When a substitutional N impurity at the Te site in rhombohedral germanium monotelluride is calculated with r2SCAN+rVV10, the distance from the N atom to its nearest neighbour, Ge (charge -1) is 1.92 Å and the displacement of the N atom from the lattice site (charge -1) is 0.83 Å.